| formula | space group | system | experiment | functional | remark | result |
|---|---|---|---|---|---|---|
| VSnS$_{4}$ | #156 | spins ferromagnetic | - | PBE+D3(BJ) | - | largest single-site spin moment (m$_{max}$) 1.107 μB |
| CuZr | #221 | -1.6% uniaxial strain along [110] | - | MACE-MPA-0 (machine-learned potential) | - | strain-induced change in total energy 1.123 meV/atom; uniaxial stress (+ tensile, − compressive) -1.242 GPa |
| β-carborundum | - | +2.4% uniaxial strain along [110] | - | MACE-MPA-0 (machine-learned potential) | - | strain-induced change in total energy 7.339 meV/atom; uniaxial stress (+ tensile, − compressive) 9.238 GPa |
| KScSn2O6 | Amm2 | - | - | DFT (PBE) | - | volumetric mass density 5.019 g/cc; average nearest-neighbour interatomic distance 2.114 Å; a-axis lattice constant 8.145 Å; lattice constant b 5.711 Å; lattice parameter c 5.938 Å; ⟨d⟩ from the Sn site to its 4 NNs 2.046 Å |
| WMo$_{2}$S$_{6}$ | #8 | -0.75% uniaxial strain along [010] | - | HSE06@PBE | - | calculated band gap E$_{g}$ 1.3 eV |
| ordered Sn$_{0.2}$Si$_{0.8}$C | #156 | at 3 GPa | - | GW (G0W0@PBE) | - | calculated band gap E$_{g}$ 1.3 eV |
| KCo$_{2}$Ga$_{9}$ | #191 | - | - | optB88-vdW | - | N(E) within ~0.4 eV of E$_{F}$ 0.269 states/eV per atom |
| NaCu$_{3}$OS | #160 | - | - | PBE+U+D3 | - | bulk modulus K 44 GPa |
| Ti3Cu | Pm-3n | - | - | PET-OMat-S (machine-learned potential) | - | min. optical phonon freq. at Γ (imag. as negative) 137.2 1/cm |
| TiSi$_{2}$O$_{6}$ | #5 | +1% biaxial strain in the (100) plane | - | DFT (PBE) | - | cell volume per atom 15 Å³ per atom |
| GdNi$_{2}$Ge$_{2}$ | #139 | - | - | DFT (PBE) | without LO-TO splitting | highest optical phonon frequency at Γ 248 1/cm |
| FePt2Ni | P2/m | - | - | PET-OMat-S (machine-learned potential) | without LO-TO splitting | highest optical phonon frequency at Γ 240 1/cm |
| PbBrI | #156 | - | - | GW (G0W0@PBE) | - | calculated band gap E$_{g}$ 3.4 eV |
| CsRbHfF$_{6}$ | #156 | - | - | DFT (PBEsol) | - | ΔE$_{f}$ -3.5 eV atom⁻¹ |
| Li8HfO6 | R-3 | +1.2% biaxial strain in the (11-20) plane | - | PBE0@PBE | - | calculated min. direct gap 8.013 eV |
| PdFe$_{2}$ | #12 | - | - | DFT (PBE) | not the ground state | net magnetization 0.0 μB/atom |
| BaAl$_{2}$PbO$_{6}$ | #123 | at 1.5 GPa | - | r2SCAN meta-GGA | - | cell volume per atom 11 Å³ per atom |
| double perovskite barium ferromolybdate | #225 | - | - | MS2 | - | calculated band gap E$_{g}$ 1.2 eV |
| TiGe | #194 | - | - | PET-MAD-S 1.6 (machine-learned potential) | - | cell volume per atom 22 Å³ per atom |
| B$_{3}$N$_{2}$As | #194 | - | - | rVV10 | - | cell volume per atom 13 Å³ per atom |
| trigonal Se | P3221 | - | bulk modulus = 9.1 GPa (hexagonal, 298 K) | r2SCAN meta-GGA | doubtful: it relaxed to a cell whose proportions differ from the given one's by over 8% | bulk modulus K 14 GPa |
| CoAg | R-3m | spins alternating (11-20) planes | - | DFT (PBEsol) | - | net magnetization 0.0 μB/atom |
| TiVCSn | #156 | - | - | PET-OMat-S (machine-learned potential) | - | min. optical phonon freq. at Γ (imag. as negative) 39.85 1/cm |
| monoclinic Nb6C5 | C2/m | +1.5% biaxial strain in the (010) plane | - | optB88-vdW | - | N(E) within ~0.4 eV of E$_{F}$ 0.348 states/eV per atom |